Within GGA-PBE, the (010) facet of monoclinic NbTe2 (C2/m) (t_film = 5.4 Å) is found to have an average nearest-neighbour interatomic distance of 2.692 angstrom, an extent of the slab's atomic coordinates along the surface normal of 4.298 angstrom and a shortest interatomic distance of 2.598 angstrom.